Calculations on KRbU2O6 in Fm-3m with LDA+U+SOC (remark: doubtful: it includes the strain energy of another functional's geometry) yield an enthalpy of mixing ΔH_mix from the Pm-3m end members RbUO3 and KUO3 of 0.266 meV/atom.